## ZnPSeS2, atomically thin sheet
DFT (LDA) results
E_vac − E_CBM: 4.30 eV